Relaxed structures from a DFT study of an ordered monolayer of the thiol C4H10S (R-SH → RS* + H*, R = butyl, H* on a surface anion) on bare AlN(10-10)

They can include metastable forms, forms that only their symmetry keeps from distorting, and reference structures, such as a clean host or a free molecule. Many lattices were held, and may come from another functional. Learned potentials proposed many of the starting structures, and made any amorphous part.

A slab (24 Al, 8 C, 20 H, 24 N and 2 S atoms), relaxed in rev-vdW-DF2 with the first 24 atoms held:
78
Lattice="-7.8182 1.4622 0 -0.3952 -5.8486 0 0 0 36" pbc="T T F"
N -2.651 -4.917 1
N -7.731 -1.993 1
N -4.993 -0.531 1
Al -6.907 -3.536 1.201
Al -4.17 -2.074 1.201
Al -1.432 -0.612 1.201
Al -1.557 -3.671 1.763
N -5.19 -3.458 1.84
N -2.452 -1.996 1.84
Al -6.638 -0.746 1.763
Al -3.9 0.716 1.763
N -7.532 0.928 1.84
N -1.293 -4.165 3.64
N -6.374 -1.241 3.64
N -3.636 0.221 3.64
Al -0.405 -5.829 3.68
Al -5.485 -2.905 3.68
Al -2.747 -1.443 3.68
Al -2.936 -4.384 4.512
N -6.57 -4.168 4.535
Al -0.198 -2.921 4.512
N -3.832 -2.706 4.535
N -1.094 -1.244 4.535
Al -5.279 0.003 4.512
N -2.676 -4.896 6.326
Al -6.845 -3.649 6.344
Al -4.117 -2.18 6.347
N -7.732 -1.969 6.318
Al -1.372 -0.719 6.347
N -5.008 -0.505 6.356
Al -1.574 -3.631 7.185
N -2.485 -1.958 7.238
N -7.526 0.944 7.223
Al -4.301 -5.114 7.27
N -5.203 -3.433 7.269
Al -6.657 -0.734 7.256
N -1.267 -4.177 8.927
Al -0.039 -0.018 9.024
Al -5.485 -2.905 9.059
Al -2.699 -1.423 9.07
N -6.397 -1.259 9.106
N -3.634 0.24 9.129
Al -2.815 -4.377 9.941
N -6.574 -4.173 9.917
Al -0.325 -2.862 9.911
N -3.803 -2.746 9.92
N -1.094 -1.218 9.889
Al -5.307 -0.005 10
H -6.813 -3.9 10.884
H -3.946 -2.368 10.875
S -1.346 -4.021 11.851
H -1.795 -1.686 12.232
S -5.287 -0.67 12.159
H -4.901 -4.203 12.323
C -1.942 -2.589 12.85
H -3.022 -2.726 13.013
C -4.548 0.788 13.02
H -3.51 0.531 13.29
H -6.773 -4.393 13.952
H -7.935 -0.979 13.996
C -1.207 -2.477 14.179
C -5.745 -4.665 14.258
H -4.99 -2.644 14.313
H -1.383 -0.332 14.342
H -1.4 -3.379 14.791
C -1.643 -1.223 14.945
H -5.441 0.307 14.927
C -5.1 -3.496 15.009
H -2.745 -1.22 15.046
H -4.078 -3.783 15.323
H -6.926 -2.741 15.928
C -5.912 -3.053 16.226
C -0.998 -1.125 16.327
H -7.717 0.337 16.251
H -5.436 -2.202 16.738
H -1.297 -0.203 16.85
H -6.016 -3.871 16.958
H -1.288 -1.98 16.96

A slab (24 Al, 8 C, 20 H, 24 N and 2 S atoms), relaxed in rev-vdW-DF2 with the first 24 atoms held:
78
Lattice="8.2133 4.3864 0 -2.3426 4.3864 0 0 0 36" pbc="T T F"
N 0.482 2.393 1
N 3.22 3.856 1
N 5.958 5.318 1
Al 1.306 0.851 1.201
Al 4.044 2.313 1.201
Al 6.782 3.775 1.201
Al -1.162 2.178 1.763
Al 1.576 3.64 1.763
N -2.057 3.853 1.84
Al 4.313 5.102 1.763
N 0.681 5.315 1.84
N 3.419 6.777 1.84
N -0.898 1.683 3.64
N 1.839 3.146 3.64
N 4.577 4.608 3.64
Al -0.01 0.019 3.68
Al 2.728 1.481 3.68
Al 5.466 2.944 3.68
Al 0.197 2.927 4.512
Al 2.935 4.389 4.512
N -0.699 4.605 4.535
Al 5.672 5.851 4.512
N 2.039 6.067 4.535
N 4.776 7.529 4.535
Al 4.095 2.195 6.348
Al 6.842 3.671 6.336
N 3.19 3.867 6.324
N 5.963 5.351 6.315
Al 1.369 0.744 6.355
N 0.467 2.422 6.362
Al 4.3 5.126 7.169
N 3.42 6.801 7.206
Al 1.567 3.671 7.284
N 0.655 5.342 7.263
Al 7.032 6.585 7.256
N 6.138 8.266 7.265
N 4.603 4.589 8.918
Al -0.012 0.032 9.047
Al 5.418 2.897 9.016
Al 2.799 1.503 9.101
N 1.856 3.157 9.131
N 7.277 6.063 9.108
Al 2.996 4.493 9.908
N -0.693 4.601 9.908
Al 5.576 5.823 9.918
N 2.073 6.057 9.906
N 4.77 7.527 9.907
Al 0.188 2.93 9.998
H -0.868 4.936 10.875
H 4.557 7.788 10.883
S 4.592 4.739 11.811
S 0.18 2.25 12.153
H 1.158 4.496 12.314
H 3.007 6.427 12.452
H 5.132 7.65 12.949
C 0.983 3.668 13.026
C 3.819 5.914 12.994
H 1.971 3.317 13.371
C 4.751 6.906 13.675
H -0.818 4.554 13.804
H 3.362 5.262 13.754
H 5.643 6.39 14.072
C 0.14 4.167 14.195
H 1.11 6.096 14.318
H 5.436 3.703 14.395
H 7.545 5.062 14.759
C 4.01 7.629 14.807
H -0.109 3.318 14.859
C 0.852 5.261 14.996
H 1.814 4.865 15.376
C 7.207 4.309 15.489
H 3.675 6.883 15.552
H 1.415 1.83 15.821
H 5.761 8.249 15.948
C 2.369 1.402 16.168
H 6.646 4.83 16.283
H 2.912 2.187 16.719
H -0.213 4.982 16.881

A slab (24 Al, 8 C, 20 H, 24 N and 2 S atoms), relaxed in rev-vdW-DF2 with the first 24 atoms held:
78
Lattice="8.2133 4.3864 0 -2.3426 4.3864 0 0 0 36" pbc="T T F"
N 0.482 2.393 1
N 3.22 3.856 1
N 5.958 5.318 1
Al 1.306 0.851 1.201
Al 4.044 2.313 1.201
Al 6.782 3.775 1.201
Al -1.162 2.178 1.763
Al 1.576 3.64 1.763
N -2.057 3.853 1.84
Al 4.313 5.102 1.763
N 0.681 5.315 1.84
N 3.419 6.777 1.84
N -0.898 1.683 3.64
N 1.839 3.146 3.64
N 4.577 4.608 3.64
Al -0.01 0.019 3.68
Al 2.728 1.481 3.68
Al 5.466 2.944 3.68
Al 0.197 2.927 4.512
Al 2.935 4.389 4.512
N -0.699 4.605 4.535
Al 5.672 5.851 4.512
N 2.039 6.067 4.535
N 4.776 7.529 4.535
Al 1.367 0.745 6.349
Al 4.098 2.197 6.35
Al 6.841 3.669 6.339
N 3.194 3.871 6.327
N 5.958 5.347 6.321
N 0.467 2.421 6.352
Al 4.299 5.127 7.19
Al 7.036 6.585 7.248
N 3.418 6.803 7.215
Al 1.564 3.671 7.269
N -2.071 3.878 7.255
N 0.653 5.341 7.253
Al -0.009 0.026 9.037
N 4.599 4.59 8.958
Al 3.086 7.283 9.036
Al 2.793 1.502 9.087
N 1.852 3.153 9.112
N 7.299 6.064 9.086
Al 2.965 4.496 9.879
N -0.692 4.601 9.903
Al 5.623 5.826 9.933
N 2.062 6.051 9.892
N 4.793 7.513 9.887
Al 0.192 2.929 9.987
H -0.842 4.937 10.872
H 4.531 7.78 10.851
S 4.85 4.675 11.775
S 0.247 2.29 12.154
H 1.095 4.593 12.328
H 5.534 7.409 12.937
C 0.609 3.883 13.022
H -0.355 4.332 13.316
C 5.213 5.33 13.447
H 6.266 5.057 13.601
C 5.047 6.816 13.735
H 3.979 7.095 13.745
H 2.471 3.263 13.924
H 4.606 4.728 14.143
C 1.492 3.668 14.245
H 2.163 5.72 14.381
H 0.07 0.506 14.777
H 1.038 2.902 14.902
C 1.686 4.965 15.035
H 6.8 6.876 14.974
C 5.729 7.128 15.077
H 0.695 5.377 15.3
C 5.595 8.573 15.55
H 6.893 4.437 15.79
H 5.329 6.449 15.853
H 3.515 4.366 16.076
C 2.514 4.771 16.305
H -2.018 4.361 16.458
H 2.653 5.72 16.847
H 2.024 4.061 16.991

A slab (16 Al, 4 C, 10 H, 16 N and 1 S atoms), relaxed in rev-vdW-DF2 with the first 16 atoms held:
47
Lattice="-5.0804 2.9243 0 -0.3952 -5.8486 0 0 0 36" pbc="T T F"
N -4.994 -0.531 1
N -2.256 0.931 1
Al -4.17 -2.074 1.201
Al -1.432 -0.612 1.201
Al -1.557 -3.671 1.763
N -2.452 -1.996 1.84
Al -3.9 0.716 1.763
N -4.794 2.39 1.84
N -1.293 -4.165 3.64
N -3.636 0.221 3.64
Al -0.405 -5.829 3.68
Al -2.747 -1.443 3.68
Al -2.936 -4.384 4.512
Al -0.198 -2.921 4.512
N -3.832 -2.706 4.535
N -1.094 -1.244 4.535
Al -4.11 -2.177 6.344
N -5.017 -0.507 6.33
N -2.258 0.954 6.334
Al -1.373 -0.729 6.354
N -2.465 -1.998 7.234
Al -3.921 0.754 7.194
Al -1.563 -3.659 7.269
N -4.808 2.443 7.253
N -3.638 0.185 8.942
Al -2.699 -1.459 9.039
Al -0.046 0.001 9.088
N -1.29 -4.151 9.174
N -3.81 -2.75 9.918
N -1.117 -1.218 9.911
Al -5.262 0.156 9.903
Al -2.604 1.376 9.94
H -3.952 -2.416 10.884
S -3.705 0.344 11.859
H -0.058 -0.684 12.284
H -3.145 -2.876 12.888
C -4.464 1.64 12.919
C -3.815 -3.353 13.63
H -5.092 1.109 13.655
H -5.088 -1.621 13.849
H -3.17 -3.997 14.257
C -4.455 -2.261 14.493
H -2.747 -0.914 14.476
H -5.133 -2.727 15.231
C -3.411 -1.402 15.207
H -3.882 -0.615 15.817
H -2.787 -2.017 15.878

A slab (16 Al, 4 C, 10 H, 16 N and 1 S atoms), relaxed in rev-vdW-DF2 with the first 16 atoms held:
47
Lattice="5.4756 2.9243 0 -2.3426 4.3864 0 0 0 36" pbc="T T F"
N 0.482 2.393 1
N 3.22 3.856 1
Al 1.306 0.851 1.201
Al 4.044 2.313 1.201
Al -1.162 2.178 1.763
Al 1.576 3.64 1.763
N -2.057 3.853 1.84
N 0.681 5.315 1.84
N -0.898 1.683 3.64
N 1.839 3.146 3.64
Al -0.01 0.019 3.68
Al 2.728 1.481 3.68
Al 0.197 2.927 4.512
Al 2.935 4.389 4.512
N -0.699 4.605 4.535
N 2.039 6.067 4.535
Al 4.109 2.21 6.347
N 0.45 2.404 6.333
N 3.227 3.892 6.332
Al 1.357 0.731 6.351
Al 1.562 3.664 7.176
N 0.677 5.337 7.21
Al -1.174 2.206 7.285
N 3.393 6.806 7.278
N 1.855 3.124 8.934
Al 2.686 1.435 9.018
Al 0.057 0.035 9.116
N -0.896 1.687 9.181
Al 0.249 3.045 9.921
Al 2.856 4.36 9.905
N -0.669 4.605 9.925
N 2.031 6.053 9.898
H 1.801 6.32 10.867
S 1.964 3.292 11.84
H 3.031 6.056 12.505
H 0.674 5.164 12.654
C 1.523 4.591 13.061
C 2.695 5.508 13.408
H 3.563 4.908 13.737
H 0.531 0.79 13.79
H 1.173 4.061 13.963
H 3.734 2.649 14.191
C 2.324 6.526 14.491
C 0.296 0.247 14.722
H -1.117 4.149 15.063
H 2.099 5.993 15.433
H 0.007 0.987 15.484

A slab (16 Al, 4 C, 10 H, 16 N and 1 S atoms), relaxed in rev-vdW-DF2 with the first 16 atoms held:
47
Lattice="-5.0804 2.9243 0 -0.3952 -5.8486 0 0 0 36" pbc="T T F"
N -4.994 -0.531 1
N -2.256 0.931 1
Al -4.17 -2.074 1.201
Al -1.432 -0.612 1.201
Al -1.557 -3.671 1.763
N -2.452 -1.996 1.84
Al -3.9 0.716 1.763
N -4.794 2.39 1.84
N -1.293 -4.165 3.64
N -3.636 0.221 3.64
Al -0.405 -5.829 3.68
Al -2.747 -1.443 3.68
Al -2.936 -4.384 4.512
Al -0.198 -2.921 4.512
N -3.832 -2.706 4.535
N -1.094 -1.244 4.535
Al -1.373 -0.715 6.344
N -4.995 -0.508 6.333
N -2.279 0.955 6.331
Al -4.111 -2.192 6.354
Al -1.577 -3.632 7.193
N -4.809 2.388 7.235
N -2.465 -1.943 7.254
Al -3.907 0.728 7.268
N -1.293 -4.2 8.94
Al -5.437 -2.921 9.041
Al -2.786 -1.463 9.09
N -3.636 0.233 9.173
Al -2.917 -4.238 9.902
Al -0.266 -3.005 9.937
N -3.853 -2.684 9.909
N -1.073 -1.286 9.925
H -1.213 -0.954 10.892
S -1.409 -4.083 11.853
H -2.769 -2.127 12.294
H -3.815 1.752 12.687
C -2.402 -2.954 12.922
C -3.586 -3.713 13.519
H -1.737 -2.562 13.709
H -2.089 0.323 13.95
H -4.225 -2.986 14.056
H -4.509 -0.309 14.053
C -2.808 0.991 14.459
C -4.02 0.179 14.914
H -2.671 -4.443 15.336
H -4.77 0.821 15.408
H -3.736 -0.611 15.627

A slab (16 Al, 4 C, 10 H, 16 N and 1 S atoms), relaxed in rev-vdW-DF2 with the first 16 atoms held:
47
Lattice="5.4756 2.9243 0 -2.3426 4.3864 0 0 0 36" pbc="T T F"
N 0.482 2.393 1
N 3.22 3.856 1
Al 1.306 0.851 1.201
Al 4.044 2.313 1.201
Al -1.162 2.178 1.763
Al 1.576 3.64 1.763
N -2.057 3.853 1.84
N 0.681 5.315 1.84
N -0.898 1.683 3.64
N 1.839 3.146 3.64
Al -0.01 0.019 3.68
Al 2.728 1.481 3.68
Al 0.197 2.927 4.512
Al 2.935 4.389 4.512
N -0.699 4.605 4.535
N 2.039 6.067 4.535
Al 4.103 2.203 6.347
N 0.468 2.417 6.337
N 3.209 3.879 6.33
Al 1.366 0.737 6.35
Al 1.568 3.669 7.224
Al 4.291 5.127 7.23
N 0.674 5.343 7.241
N 3.397 6.802 7.244
N 1.855 3.134 9.045
Al 0.037 0.026 9.076
N 4.572 4.598 9.057
Al 0.359 5.826 9.07
Al 0.151 3.026 9.755
N -0.692 4.593 9.918
N 2.05 6.05 9.879
Al 2.927 4.381 9.973
H 1.874 6.366 10.851
H 0.355 1.85 12.081
S 3.077 3.781 12.127
H 3.606 6.175 12.157
C 3.847 5.317 12.805
C -0.121 2.271 13.001
H 0.311 3.275 13.146
H -0.044 5.376 13.514
H 3.353 5.501 13.773
H -0.168 0.372 14.024
C 0.257 1.378 14.184
C 1.763 1.295 14.428
H 2.172 2.275 14.721
H -0.243 1.782 15.085
H -0.341 4.959 15.225

A slab (40 Al, 8 C, 20 H, 40 N and 2 S atoms), relaxed in rev-vdW-DF2 with the first 40 atoms held:
110
Lattice="-1.9475 10.235 0 -7.8182 1.4622 0 0 0 36" pbc="T T F"
N -2.256 0.931 1
N -7.336 3.856 1
N -4.598 5.318 1
N -1.861 6.78 1
N -6.941 9.704 1
Al -6.512 2.313 1.201
Al -3.774 3.775 1.201
Al -1.037 5.237 1.201
Al -6.117 8.161 1.201
Al -3.379 9.623 1.201
Al -1.162 2.178 1.763
N -4.794 2.39 1.84
N -2.057 3.852 1.84
Al -6.243 5.102 1.763
Al -3.505 6.564 1.763
N -7.137 6.777 1.84
N -4.399 8.239 1.84
Al -8.585 9.489 1.763
Al -5.847 10.951 1.763
N -9.48 11.163 1.84
N -0.898 1.683 3.64
N -5.979 4.608 3.64
N -3.241 6.07 3.64
N -8.321 8.994 3.64
N -5.583 10.456 3.64
Al -0.01 0.019 3.68
Al -5.09 2.944 3.68
Al -2.352 4.406 3.68
Al -7.433 7.33 3.68
Al -4.695 8.792 3.68
Al -2.541 1.465 4.512
N -6.175 1.681 4.535
N -3.437 3.143 4.535
Al -7.621 4.389 4.512
Al -4.884 5.851 4.512
N -8.517 6.067 4.535
Al -2.146 7.314 4.512
N -5.78 7.529 4.535
N -3.042 8.991 4.535
Al -7.226 10.238 4.512
N -2.248 0.957 6.328
Al -3.709 3.663 6.342
N -7.37 3.879 6.336
N -4.606 5.336 6.318
Al -6.062 8.054 6.34
N -6.96 9.724 6.318
Al -6.462 2.204 6.352
Al -0.977 5.118 6.363
N -1.868 6.805 6.368
Al -3.311 9.507 6.355
Al -3.91 0.748 7.173
N -4.795 2.417 7.209
Al -6.265 5.135 7.187
Al -3.529 6.565 7.235
N -7.145 6.819 7.248
N -4.414 8.234 7.226
Al -1.176 2.19 7.288
N -2.083 3.871 7.27
Al -8.586 9.545 7.251
N -9.502 11.207 7.262
N -5.967 4.587 8.942
N -5.567 10.432 8.923
Al -5.128 2.899 9.018
Al -4.647 8.798 9.022
Al -2.287 4.377 9.109
N -3.266 6.026 9.122
Al -7.47 7.3 9.079
N -8.277 9.011 9.12
Al -7.802 1.474 9.157
N -0.911 1.691 9.184
Al -2.204 7.429 9.728
Al -2.613 1.382 9.944
N -6.157 1.702 9.899
N -3.435 3.094 9.929
Al -7.58 4.496 9.911
Al -4.973 5.82 9.907
N -8.498 6.06 9.926
N -5.762 7.524 9.899
N -3.054 8.981 9.906
Al -7.184 10.389 9.895
H -3.663 3.384 10.893
H -5.897 7.849 10.868
S -5.829 4.79 11.847
S -5.669 10.464 11.831
H -7.762 7.091 12.158
H -2.386 5.231 12.348
H -9.067 11.303 12.329
H -4.951 2.225 12.429
H -8.534 9.624 12.463
H -0.785 3.338 12.728
C -4.522 1.394 13.009
H -5.391 6.851 13.036
C -7.555 6.642 13.147
C -8.794 10.523 13.06
C -6.146 6.057 13.16
C -0.847 4.175 13.449
C -2.231 4.815 13.36
H -3.042 8.427 13.357
H -3.039 4.092 13.548
H -3.716 1.778 13.654
H -7.586 7.459 13.894
C -7.564 10.976 13.853
C -2.172 8.743 13.954
H -5.94 5.554 14.119
H -2.341 5.64 14.083
H -7.148 10.132 14.435
H -8.509 5.196 14.452
H -2.473 9.636 14.527
H -5.939 1.5 14.592
H -1.94 7.946 14.681

A slab (40 Al, 8 C, 20 H, 40 N and 2 S atoms), relaxed in rev-vdW-DF2 with the first 40 atoms held:
110
Lattice="-1.9475 10.235 0 -7.8182 1.4622 0 0 0 36" pbc="T T F"
N -2.256 0.931 1
N -7.336 3.856 1
N -4.598 5.318 1
N -1.861 6.78 1
N -6.941 9.704 1
Al -6.512 2.313 1.201
Al -3.774 3.775 1.201
Al -1.037 5.237 1.201
Al -6.117 8.161 1.201
Al -3.379 9.623 1.201
Al -1.162 2.178 1.763
N -4.794 2.39 1.84
N -2.057 3.852 1.84
Al -6.243 5.102 1.763
Al -3.505 6.564 1.763
N -7.137 6.777 1.84
N -4.399 8.239 1.84
Al -8.585 9.489 1.763
Al -5.847 10.951 1.763
N -9.48 11.163 1.84
N -0.898 1.683 3.64
N -5.979 4.608 3.64
N -3.241 6.07 3.64
N -8.321 8.994 3.64
N -5.583 10.456 3.64
Al -0.01 0.019 3.68
Al -5.09 2.944 3.68
Al -2.352 4.406 3.68
Al -7.433 7.33 3.68
Al -4.695 8.792 3.68
Al -2.541 1.465 4.512
N -6.175 1.681 4.535
N -3.437 3.143 4.535
Al -7.621 4.389 4.512
Al -4.884 5.851 4.512
N -8.517 6.067 4.535
Al -2.146 7.314 4.512
N -5.78 7.529 4.535
N -3.042 8.991 4.535
Al -7.226 10.238 4.512
N -2.252 0.955 6.349
Al -6.46 2.205 6.343
Al -3.71 3.655 6.349
N -7.361 3.876 6.32
N -4.605 5.335 6.317
Al -6.055 8.053 6.343
N -6.952 9.723 6.325
Al -0.983 5.127 6.357
N -1.882 6.811 6.358
Al -3.313 9.504 6.361
N -4.811 2.388 7.215
N -2.078 3.887 7.249
Al -6.265 5.137 7.178
Al -3.537 6.567 7.247
N -7.144 6.818 7.229
Al -8.588 9.53 7.231
Al -5.857 10.961 7.213
Al -1.166 2.224 7.256
N -4.418 8.251 7.255
N -9.487 11.204 7.266
N -5.983 4.574 8.922
Al -5.052 2.943 9.012
N -5.566 10.425 9.034
N -0.865 1.697 9.138
Al -2.338 4.376 9.132
N -3.289 6.04 9.119
Al -7.467 7.294 9.055
Al -4.637 8.77 9.088
N -8.288 9.007 9.06
Al -1.985 10.227 9.106
Al -2.187 7.392 9.743
Al -2.614 1.572 9.754
N -6.154 1.667 9.899
N -3.462 3.133 9.895
Al -7.597 4.544 9.902
Al -4.975 5.758 9.935
N -8.525 6.094 9.895
N -5.765 7.475 9.917
N -3.023 8.963 9.932
Al -7.19 10.251 9.966
H -6.241 2.024 10.863
H -5.982 7.795 10.878
S -6.095 4.615 11.813
H -1.478 7.476 12.005
S -6.557 9.857 12.11
H -1.094 4.335 12.354
H -3.9 6.879 12.576
H -0.727 1.889 12.673
H -8.428 11.329 12.655
H -6.72 6.742 12.803
H -3.003 9.22 12.874
H -3.076 2.813 13.005
C -9.161 9.324 13.046
C -8.051 10.37 13.05
C -6.891 5.691 13.087
C -8.388 5.436 13.257
C -0.979 2.529 13.543
C -2.682 8.4 13.542
C -3.761 7.323 13.579
H -8.846 8.438 13.625
C -2.475 2.415 13.841
H -4.731 7.738 13.888
H -2.78 1.369 13.999
H -6.344 5.493 14.023
H -0.908 4.608 14.1
H -7.719 10.566 14.082
H -3.495 6.5 14.263
H -8.205 3.587 14.387
H -2.55 8.837 14.55
H -2.736 2.99 14.746

A slab (40 Al, 8 C, 20 H, 40 N and 2 S atoms), relaxed in rev-vdW-DF2 with the first 40 atoms held:
110
Lattice="-13.2937 -1.4621 0 -0.3952 -5.8486 0 0 0 36" pbc="T T F"
N -5.389 -6.379 1
N -13.207 -4.917 1
N -2.651 -4.917 1
N -10.469 -3.455 1
N -7.731 -1.993 1
Al -12.383 -6.46 1.201
Al -9.645 -4.998 1.201
Al -6.907 -3.536 1.201
Al -4.17 -2.074 1.201
Al -1.432 -0.612 1.201
N -10.665 -6.383 1.84
Al -4.295 -5.133 1.763
N -7.927 -4.92 1.84
Al -12.113 -3.671 1.763
Al -1.557 -3.671 1.763
N -5.19 -3.458 1.84
Al -9.376 -2.209 1.763
N -13.008 -1.996 1.84
N -2.452 -1.996 1.84
Al -6.638 -0.747 1.763
N -4.031 -5.627 3.64
N -11.849 -4.165 3.64
N -1.293 -4.165 3.64
N -9.112 -2.703 3.64
N -6.374 -1.241 3.64
Al -10.961 -5.829 3.68
Al -0.405 -5.829 3.68
Al -8.223 -4.367 3.68
Al -5.485 -2.905 3.68
Al -2.747 -1.443 3.68
N -12.045 -7.092 4.535
Al -5.674 -5.846 4.512
N -9.308 -5.63 4.535
Al -2.936 -4.384 4.512
N -6.57 -4.168 4.535
Al -10.754 -2.921 4.512
Al -0.198 -2.921 4.512
N -3.832 -2.706 4.535
Al -8.017 -1.459 4.512
N -1.094 -1.244 4.535
Al -12.313 -6.577 6.349
N -5.394 -6.363 6.322
Al -9.589 -5.108 6.341
N -13.219 -4.901 6.324
N -10.472 -3.424 6.326
N -7.754 -1.978 6.328
Al -1.379 -0.713 6.349
N -2.666 -4.885 6.366
Al -6.847 -3.645 6.355
Al -4.109 -2.196 6.358
Al -7.056 -6.564 7.196
N -10.658 -6.373 7.23
Al -4.337 -5.118 7.244
N -7.965 -4.884 7.242
Al -12.123 -3.635 7.184
Al -1.553 -3.63 7.239
N -5.196 -3.446 7.232
N -13.038 -1.963 7.244
Al -9.377 -2.198 7.269
N -2.452 -1.958 7.267
N -11.813 -4.18 8.931
N -6.368 -1.266 8.937
Al -10.968 -5.879 9.035
Al -13.641 -7.285 9.07
N -4.052 -5.656 9.128
Al -8.176 -4.356 9.08
N -1.262 -4.156 9.129
Al -5.488 -2.939 9.09
Al -2.782 -1.476 9.099
N -9.119 -2.701 9.168
Al -3.025 -4.243 9.7
N -12.049 -7.063 9.906
Al -5.815 -5.824 9.925
N -9.294 -5.668 9.914
Al -13.358 -4.372 9.935
N -6.57 -4.173 9.893
Al -10.871 -2.856 9.897
N -3.846 -2.697 9.921
N -1.063 -1.285 9.933
Al -7.915 -1.448 9.951
H -9.484 -5.361 10.88
H -1.208 -0.986 10.909
S -11.843 -4.027 11.848
S -6.485 -1.077 11.886
H -7.665 -4.649 12.105
H -5.32 -3.896 12.312
H -12.779 -1.837 12.278
H -10.35 -1.649 12.702
C -7.464 -5.454 12.832
H -4.552 -5.425 12.804
C -12.277 -2.585 12.912
C -5.092 -4.533 13.184
H -8.396 -5.736 13.348
C -11.022 -1.967 13.525
H -3.242 -3.479 13.673
H -12.968 -2.943 13.693
C -6.406 -4.984 13.832
H -11.715 -6.883 14.04
H -10.021 -3.826 13.998
C -4.194 -3.764 14.151
H -8.271 -2.054 14.211
H -6.839 -4.124 14.378
C -10.27 -2.874 14.5
H -4.688 -2.834 14.479
H -6.213 -5.773 14.583
C -8.991 -2.225 15.029
H -3.959 -4.357 15.051
H -10.94 -3.133 15.34
H -9.203 -1.251 15.503
H -8.496 -2.86 15.78

A slab (40 Al, 8 C, 20 H, 40 N and 2 S atoms), relaxed in rev-vdW-DF2 with the first 40 atoms held:
110
Lattice="-13.2937 -1.4621 0 -0.3952 -5.8486 0 0 0 36" pbc="T T F"
N -5.389 -6.379 1
N -13.207 -4.917 1
N -2.651 -4.917 1
N -10.469 -3.455 1
N -7.731 -1.993 1
Al -12.383 -6.46 1.201
Al -9.645 -4.998 1.201
Al -6.907 -3.536 1.201
Al -4.17 -2.074 1.201
Al -1.432 -0.612 1.201
N -10.665 -6.383 1.84
Al -4.295 -5.133 1.763
N -7.927 -4.92 1.84
Al -12.113 -3.671 1.763
Al -1.557 -3.671 1.763
N -5.19 -3.458 1.84
Al -9.376 -2.209 1.763
N -13.008 -1.996 1.84
N -2.452 -1.996 1.84
Al -6.638 -0.747 1.763
N -4.031 -5.627 3.64
N -11.849 -4.165 3.64
N -1.293 -4.165 3.64
N -9.112 -2.703 3.64
N -6.374 -1.241 3.64
Al -10.961 -5.829 3.68
Al -0.405 -5.829 3.68
Al -8.223 -4.367 3.68
Al -5.485 -2.905 3.68
Al -2.747 -1.443 3.68
N -12.045 -7.092 4.535
Al -5.674 -5.846 4.512
N -9.308 -5.63 4.535
Al -2.936 -4.384 4.512
N -6.57 -4.168 4.535
Al -10.754 -2.921 4.512
Al -0.198 -2.921 4.512
N -3.832 -2.706 4.535
Al -8.017 -1.459 4.512
N -1.094 -1.244 4.535
Al -12.324 -6.578 6.35
Al -9.589 -5.103 6.34
N -13.205 -4.896 6.33
N -2.669 -4.887 6.321
N -10.494 -3.435 6.327
N -7.74 -1.987 6.319
Al -1.373 -0.713 6.341
N -5.399 -6.345 6.37
Al -6.841 -3.667 6.358
Al -4.111 -2.179 6.363
N -10.676 -6.336 7.247
N -7.945 -4.933 7.232
Al -1.572 -3.629 7.187
Al -9.398 -2.177 7.186
N -13.021 -1.998 7.227
N -2.458 -1.945 7.248
Al -6.664 -0.758 7.242
Al -4.294 -5.076 7.252
Al -12.12 -3.658 7.263
N -5.209 -3.416 7.263
N -1.28 -4.197 8.932
N -9.116 -2.75 8.933
Al -8.184 -4.389 9.036
Al -13.251 -1.458 9.031
Al -11 -5.852 9.078
N -3.983 -5.595 9.128
Al -2.777 -1.461 9.082
N -6.417 -1.273 9.124
N -11.843 -4.155 9.161
Al -5.46 -2.934 9.157
Al -5.734 -5.742 9.736
N -12.062 -7.076 9.898
N -9.294 -5.676 9.916
N -6.588 -4.186 9.913
Al -2.892 -4.218 9.9
Al -0.251 -3.006 9.932
Al -10.738 -2.78 9.896
N -3.825 -2.675 9.929
Al -8.108 -1.551 9.934
N -1.064 -1.284 9.911
H -9.44 -5.347 10.883
H -1.208 -0.955 10.877
S -1.292 -4.056 11.846
S -9.22 -2.583 11.857
H -11.154 -6.607 12.192
H -2.663 -2.14 12.373
H -0.249 -1.425 12.796
C -10.092 -1.319 12.871
H -8.845 -5.747 12.969
C -1.957 -2.755 12.958
H -10.735 -1.89 13.564
C -0.845 -1.921 13.588
C -9.555 -6.25 13.653
H -10.94 -4.595 13.693
H -2.538 -3.276 13.738
H -2.496 -6.06 13.999
H -13.438 -4.048 14.127
H -13.413 -6.779 14.339
C -10.349 -5.185 14.419
H -8.545 -0.994 14.355
C -1.386 -0.854 14.545
H -8.727 -3.743 14.593
C -0.667 -5.841 15.139
H -11.082 -5.683 15.08
C -9.458 -4.253 15.24
H -1.958 -1.345 15.352
H -12.844 -2.07 15.701
H -1.067 -5.081 15.829
H -10.052 -3.48 15.755
H -8.9 -4.812 16.008
